Computed values

Crystal, Case, Functional, Mean NN distance [angstrom], Thickness excluding van der Waals radii [angstrom], Unit cell dimension a [angstrom], Lattice parameter b [angstrom], Average Zr-site bond length (6 nearest neighbors) [angstrom]
Zr₃HfSe₆S₂, two-dimensional crystal, PBEsol, 2.612, 3.203, 7.400, 12.81, 2.645